formula, symmetry, theory, formation energy [eV per atom]
Ti3Sn, Pmmn, r²SCAN, -0.32
Sc2PtAuGa4, #38, r²SCAN, -0.80